{"formula": "isolated neutral Li–Ar atom pair", "case": "lowest electronic state found, head-on collision, vs. center-of-mass energy", "xc": "scalar-relativistic Hartree-Fock", "remark": "not checked against measurements", "turning-point distance for a collision energy of 1 eV [Å]": 1.872, "turning-point distance for a collision energy of 3 eV [Å]": 1.567, "turning-point distance for a collision energy of 10 eV [Å]": 1.260, "turning-point distance for a collision energy of 30 eV [Å]": 0.969, "turning-point distance for a collision energy of 100 eV [Å]": 0.627, "turning-point distance for a collision energy of 300 eV [Å]": 0.4138}
{"formula": "isolated neutral He–Se atom pair", "case": "lowest electronic state found, head-on collision, vs. center-of-mass energy", "xc": "scalar-relativistic Hartree-Fock", "remark": "not checked against measurements", "turning-point distance for a collision energy of 1000 eV [Å]": 0.2337, "turning-point distance for a collision energy of 3000 eV [Å]": 0.1336}
{"formula": "isolated neutral V–Ta atom pair", "case": "lowest electronic state found, head-on collision, vs. center-of-mass energy", "xc": "scalar-relativistic CCSD(T)", "remark": "not checked against measurements; lacks spin-orbit coupling, which matters here; less sure, as one determinant describes the pair poorly", "turning-point distance for a collision energy of 1 eV [Å]": 1.610, "turning-point distance for a collision energy of 3 eV [Å]": 1.545, "turning-point distance for a collision energy of 10 eV [Å]": 1.419}
{"formula": "isolated neutral In–Ta atom pair", "case": "lowest electronic state found, head-on collision, vs. center-of-mass energy", "xc": "scalar-relativistic LDA", "remark": "not checked against measurements", "turning-point distance for a collision energy of 300 eV [Å]": 0.972, "turning-point distance for a collision energy of 1000 eV [Å]": 0.733, "turning-point distance for a collision energy of 3000 eV [Å]": 0.540}
{"formula": "isolated neutral Cl–Cu atom pair", "case": "lowest electronic state found, head-on collision, vs. center-of-mass energy", "xc": "scalar-relativistic CCSD(T)", "remark": "not checked against measurements", "turning-point distance for a collision energy of 1000 eV [Å]": 0.491, "turning-point distance for a collision energy of 3000 eV [Å]": 0.3276}
{"formula": "an isolated pair of neutral Cl and Pb atoms", "case": "lowest electronic state found, head-on collision, by centre-of-mass energy", "xc": "scalar-relativistic Hartree-Fock", "remark": "not checked against measurements", "turning-point distance for a collision energy of 300 eV [Å]": 0.870, "turning-point distance for a collision energy of 1000 eV [Å]": 0.626, "turning-point distance for a collision energy of 3000 eV [Å]": 0.436}
{"formula": "an isolated pair of neutral C and Ne atoms", "case": "lowest electronic state found, head-on collision, by centre-of-mass energy", "xc": "scalar-relativistic CCSD(T)", "remark": "not checked against measurements", "turning-point distance for a collision energy of 1000 eV [Å]": 0.2438, "turning-point distance for a collision energy of 3000 eV [Å]": 0.1331}
{"formula": "isolated neutral Cr–Cu atom pair", "case": "lowest electronic state found, head-on collision, vs. center-of-mass energy", "xc": "scalar-relativistic PBE0", "remark": "not checked against measurements", "turning-point distance for a collision energy of 1000 eV [Å]": 0.520, "turning-point distance for a collision energy of 3000 eV [Å]": 0.3646}
{"formula": "isolated neutral Ag–Au atom pair", "case": "lowest electronic state found, head-on collision, vs. center-of-mass energy", "xc": "scalar-relativistic Hartree-Fock", "remark": "not checked against measurements", "turning-point distance for a collision energy of 1 eV [Å]": 2.148, "turning-point distance for a collision energy of 3 eV [Å]": 2.011, "turning-point distance for a collision energy of 10 eV [Å]": 1.793, "turning-point distance for a collision energy of 30 eV [Å]": 1.552, "turning-point distance for a collision energy of 100 eV [Å]": 1.258, "turning-point distance for a collision energy of 300 eV [Å]": 0.998}
{"formula": "isolated neutral Be–K atom pair", "case": "lowest electronic state found, head-on collision, vs. center-of-mass energy", "xc": "scalar-relativistic PBE0", "remark": "not checked against measurements", "turning-point distance for a collision energy of 1000 eV [Å]": 0.2761, "turning-point distance for a collision energy of 3000 eV [Å]": 0.1518}
{"formula": "isolated neutral Be–Pd atom pair", "case": "lowest electronic state found, head-on collision, vs. center-of-mass energy", "xc": "scalar-relativistic ωB97M-V", "remark": "not checked against measurements", "turning-point distance for a collision energy of 1 eV [Å]": 1.441, "turning-point distance for a collision energy of 3 eV [Å]": 1.353, "turning-point distance for a collision energy of 10 eV [Å]": 1.186, "turning-point distance for a collision energy of 30 eV [Å]": 0.993, "turning-point distance for a collision energy of 100 eV [Å]": 0.764, "turning-point distance for a collision energy of 300 eV [Å]": 0.549}
{"formula": "isolated neutral Ne–Zr atom pair", "case": "lowest electronic state found, head-on collision, vs. center-of-mass energy", "xc": "scalar-relativistic CCSD(T)", "remark": "not checked against measurements", "turning-point distance for a collision energy of 3000 eV [Å]": 0.3052}
{"formula": "isolated neutral K–Hf atom pair", "case": "lowest electronic state found, head-on collision, vs. center-of-mass energy", "xc": "scalar-relativistic PBE0", "remark": "not checked against measurements", "turning-point distance for a collision energy of 300 eV [Å]": 0.836, "turning-point distance for a collision energy of 1000 eV [Å]": 0.599, "turning-point distance for a collision energy of 3000 eV [Å]": 0.4261}
{"formula": "an isolated pair of neutral Mg and Te atoms", "case": "lowest electronic state found, head-on collision, by centre-of-mass energy", "xc": "scalar-relativistic Hartree-Fock", "remark": "not checked against measurements; the basis may hold a barely bound electron too tightly", "turning-point distance for a collision energy of 3000 eV [Å]": 0.3575}
{"formula": "isolated neutral Cr–Sb atom pair", "case": "lowest electronic state found, head-on collision, vs. center-of-mass energy", "xc": "scalar-relativistic Hartree-Fock", "remark": "not checked against measurements", "turning-point distance for a collision energy of 1000 eV [Å]": 0.614, "turning-point distance for a collision energy of 3000 eV [Å]": 0.4334}
{"formula": "isolated neutral Mn–Re atom pair", "case": "lowest electronic state found, head-on collision, vs. center-of-mass energy", "xc": "scalar-relativistic LDA", "remark": "not checked against measurements; lacks spin-orbit coupling, which matters here", "turning-point distance for a collision energy of 1 eV [Å]": 1.530, "turning-point distance for a collision energy of 3 eV [Å]": 1.484, "turning-point distance for a collision energy of 10 eV [Å]": 1.382, "turning-point distance for a collision energy of 30 eV [Å]": 1.237, "turning-point distance for a collision energy of 100 eV [Å]": 1.037}
{"formula": "an isolated pair of neutral Lu and Os atoms", "case": "lowest electronic state found, head-on collision, by centre-of-mass energy", "xc": "scalar-relativistic LDA", "remark": "not checked against measurements", "turning-point distance for a collision energy of 300 eV [Å]": 0.970, "turning-point distance for a collision energy of 1000 eV [Å]": 0.752, "turning-point distance for a collision energy of 3000 eV [Å]": 0.575}
{"formula": "isolated neutral Mn–Xe atom pair", "case": "lowest electronic state found, head-on collision, vs. center-of-mass energy", "xc": "scalar-relativistic r2SCAN", "remark": "not checked against measurements", "turning-point distance for a collision energy of 1000 eV [Å]": 0.620, "turning-point distance for a collision energy of 3000 eV [Å]": 0.4439}
{"formula": "isolated neutral Y–Mo atom pair", "case": "lowest electronic state found, head-on collision, vs. center-of-mass energy", "xc": "scalar-relativistic r2SCAN", "remark": "not checked against measurements", "turning-point distance for a collision energy of 1 eV [Å]": 1.844, "turning-point distance for a collision energy of 3 eV [Å]": 1.749, "turning-point distance for a collision energy of 10 eV [Å]": 1.581, "turning-point distance for a collision energy of 30 eV [Å]": 1.385, "turning-point distance for a collision energy of 100 eV [Å]": 1.138, "turning-point distance for a collision energy of 300 eV [Å]": 0.907}
{"formula": "an isolated pair of neutral As and Ru atoms", "case": "lowest electronic state found, head-on collision, by centre-of-mass energy", "xc": "scalar-relativistic r2SCAN", "remark": "not checked against measurements", "turning-point distance for a collision energy of 1 eV [Å]": 1.739, "turning-point distance for a collision energy of 3 eV [Å]": 1.672, "turning-point distance for a collision energy of 10 eV [Å]": 1.533, "turning-point distance for a collision energy of 30 eV [Å]": 1.345, "turning-point distance for a collision energy of 100 eV [Å]": 1.104, "turning-point distance for a collision energy of 300 eV [Å]": 0.866}
{"formula": "isolated neutral Ag–Pt atom pair", "case": "lowest electronic state found, head-on collision, vs. center-of-mass energy", "xc": "scalar-relativistic r2SCAN", "remark": "not checked against measurements; lacks spin-orbit coupling, which matters here", "turning-point distance for a collision energy of 1 eV [Å]": 1.967, "turning-point distance for a collision energy of 3 eV [Å]": 1.879, "turning-point distance for a collision energy of 10 eV [Å]": 1.707, "turning-point distance for a collision energy of 30 eV [Å]": 1.495, "turning-point distance for a collision energy of 100 eV [Å]": 1.231}
{"formula": "isolated neutral Al–Pb atom pair", "case": "lowest electronic state found, head-on collision, vs. center-of-mass energy", "xc": "scalar-relativistic MP2", "remark": "not checked against measurements", "turning-point distance for a collision energy of 300 eV [Å]": 0.828}
{"formula": "isolated neutral S–K atom pair", "case": "lowest electronic state found, head-on collision, vs. center-of-mass energy", "xc": "scalar-relativistic LDA", "remark": "not checked against measurements", "turning-point distance for a collision energy of 1000 eV [Å]": 0.4437, "turning-point distance for a collision energy of 3000 eV [Å]": 0.2844}
{"formula": "isolated neutral Zr–Ta atom pair", "case": "lowest electronic state found, head-on collision, vs. center-of-mass energy", "xc": "scalar-relativistic LDA", "remark": "not checked against measurements", "turning-point distance for a collision energy of 300 eV [Å]": 0.931, "turning-point distance for a collision energy of 1000 eV [Å]": 0.697, "turning-point distance for a collision energy of 3000 eV [Å]": 0.516}